DFT results

1. Pca2_1 Hf₀.₅Zr₀.₅O₂ (100) slab in vacuum (4 cation layers), polar axis c, Hf and Zr in alternate planes, in-plane lattice relaxed, with areas as cut, bare, faces named by its polarization as cut: r²SCAN+rVV10 (remark: not checked against measurements; the film left that phase as it relaxed, and what it became depends on the search) effective coordination number (ECoN) of cation layer 1 from the positive polar face 5.2, effective coordination number (ECoN) of cation layer 2 from the positive polar face 6.2, effective coordination number (ECoN) of cation layer 3 from the positive polar face 6.2, effective coordination number (ECoN) of cation layer 4 from the positive polar face 5.2
2. free-standing (111) slab of cubic (Fm-3m) HfO₂ with 5 cation layers, in-plane lattice relaxed, with areas as cut, bare, held to its symmetry: r²SCAN+rVV10 (remark: not checked against measurements; keeps its phase only while its symmetry is held) effective CN in cation plane 1, numbered from the surface inward and averaged over both faces 7.0, effective CN in cation plane 2, numbered from the surface inward and averaged over both faces 8.0, effective CN in cation plane 3, numbered from the surface inward and averaged over both faces 7.9
3. Pca2_1 ZrO₂ (011) slab in vacuum (12 cation layers), polar axis c, with 1 × (OH⁻ added on the positive face and H⁺ added on the negative face) per 38 Å² cell: r²SCAN+rVV10 (remark: not checked against measurements) effective coordination number (ECoN) of cation layer 1 from the positive polar face 5.6, effective coordination number (ECoN) of cation layer 2 from the positive polar face 6.5, effective coordination number (ECoN) of cation layer 3 from the positive polar face 6.8, effective coordination number (ECoN) of cation layer 4 from the positive polar face 6.7, effective coordination number (ECoN) of cation layer 5 from the positive polar face 6.7, effective coordination number (ECoN) of cation layer 6 from the positive polar face 6.7
4. a free-standing (101) film of 4 cation layers cut from anatase (I41/amd) TiO2, 2×1 cell, with 2 × (O replaced by NH) on each face per 39 Å² cell: r²SCAN+rVV10 (remark: not checked against measurements) effective CN in cation plane 1, numbered from the surface inward and averaged over both faces 5.0, effective CN in cation plane 2, numbered from the surface inward and averaged over both faces 5.9